Crystal; Case; Method; Remark; Change in adsorption energy from the clean surface (positive if weaker) [eV]
BH3 adsorbed on Ru(0001) precovered with 3.1 Me-amd per nm²; 1.59 nm² cell, Me-amd: N,N'-dimethylacetamidinate; RPBE//rev-vdW-DF2; "the same calculation in rev-vdW-DF2 missed its lab check on clean surfaces; the clean surface's cell may differ in width"; 0.61
TaI5(ads) on Al3Ta(110) (Al-term., 5.0 C2H5/nm² preadsorbed); 1.4 nm² surface supercell; optB88-vdW//rev-vdW-DF2; "the same calculation in rev-vdW-DF2 missed its lab check on clean surfaces; an adsorbed state may be short-lived; it binds differently on the clean surface"; 1.77
HI adsorbed on (110)-oriented, Al/Rh-terminated RhAl after prior adsorption of 4.9 I atoms per nm²; 1.01 nm² surface supercell; rev-vdW-DF2; "this method missed its lab check on clean surfaces; an adsorbed state may be short-lived; it binds differently on the clean surface"; 0.35
CH2C(C)CH adsorbed on Al-terminated RuAl(100) precovered with 1.9 tmm per nm²; 1.07 nm² cell, tmm: trimethylenemethane; RPBE//rev-vdW-DF2; the same calculation in rev-vdW-DF2 missed its lab check on clean surfaces; 0.13
SiH3N(CH3)2/CoSi(100) adsorption system (Co/Si-terminated, 4.3 PF3/nm² preadsorbed); 1.17 nm² surface supercell; optB88-vdW//rev-vdW-DF2; "the same calculation in rev-vdW-DF2 missed its lab check on clean surfaces; an adsorbed state may be short-lived; it may split as it lands"; 0.66
(CH3)3CNH2 adsorbed on Mo(110) precovered with 1.1 PhMe per nm²; 1.75 nm² surface supercell; optB88-vdW//rev-vdW-DF2; "the same calculation in rev-vdW-DF2 missed its lab check on clean surfaces; the clean surface's cell may differ in width"; 0.10
Co(Me-amd)2 adsorbed on Si-terminated CoSi2(111) precovered with 6.1 Co per nm²; 1.49 nm² cell, Me-amd: N,N'-dimethylacetamidinate; r²SCAN+rVV10//rev-vdW-DF2; "the same calculation in rev-vdW-DF2 missed its lab check on clean surfaces; may include the slab's own magnetism; may be bound too weakly, as this method favours another spin; it binds differently on the clean surface"; 0.16
TaI5(ads) on TaSi2(10-12) (Si-term., 3.9 N(CH3)2/nm² preadsorbed); 1.53 nm² surface supercell; RPBE//rev-vdW-DF2; "the same calculation in rev-vdW-DF2 missed its lab check on clean surfaces; an adsorbed state may be short-lived; it may split as it lands; it binds differently on the clean surface"; 0.86